Formula; Symmetry; System; Functional; DOS near EF (about ±0.2 eV) [states/eV per atom]
CuAg8; -; (100) film, approximately 9 Å thick, {731} in cubic notation; DFT-r2SCAN; 0.257
Au3Lu; Pmmn; -; DFT-PBEsol; 0.336